First-principles data

[ωB97M-V/SMD//B3LYP-D4] the aqueous cleavage of the Si-N bond of Si(NH2)3-NH2 (a cluster model of silicon nitride) by water (helped by H3PO4), 3 further explicit waters, etchant at 1 mol/L, associative path (remark: this method missed its lab check; the change with temperature is unreliable; ωB97M-V's Si-N barriers are far below those from measured etch rates): Gibbs free energy barrier at 80 °C (largest rise from the reactants or any preceding minimum) = 37.9 kJ mol⁻¹, log10 of the per-bond transition state theory rate in s⁻¹ at 80 °C in 1 M etchant = 7.3, Gibbs free energy barrier at 160 °C (largest rise from the reactants or any preceding minimum) = 37.8 kJ mol⁻¹, log10 of the per-bond transition state theory rate in s⁻¹ at 160 °C in 1 M etchant = 8.4
[r2SCAN+rVV10] diamond(100)-(2×1), with one H on each dimer atom, etch step (*C)2(*CH)CH + CH3(g) → (*C)2(*CH)C• + CH4(g) (CH3• taking H), 1.01 nm² cell (remark: its k-points omit Γ, so the gap may be too wide): vacuum-aligned lowest unoccupied level of the product slab, free of gaseous products = -1.73 eV
[r2SCAN with half a core hole] amorphous indium-zinc oxide (1:5 In:Zn), O atom (neighbours Zn at 1.93 Å (which has 4 O), Zn at 1.94 Å (4 O), Zn at 2.01 Å (5 O), Zn at 2.18 Å (5 O)), defect-free, quenched sample 2, 1 eV broadening, energy scale calibrated to ZnO's measured peak (remark: not checked against measurements; a learned potential made the glass): O K-edge absorption cross section at the 1st of 4 peaks = 1.27 Mb, absolute height of the 2nd of 4 peaks in the oxygen K-edge absorption spectrum = 0.82 Mb, photoabsorption cross-section σ at the 3rd of 4 O K-edge peaks = 0.54 Mb, photoabsorption cross-section σ at O K-edge peak 4 of 4 = 0.46 Mb
[DD-r2SCAN] 4H-SiC (P63mc), Mg on Si's site next to interstitial H, on the quasi-cubic site of Si, net spin 2 μB at charge +1 and 1 μB at charge 0, in a metastable form at charge +1 (remark: such barriers missed their lab check, and real ones can be far lower): Marcus-theory energy barrier to hole capture, initial charge 0 = 0.00 eV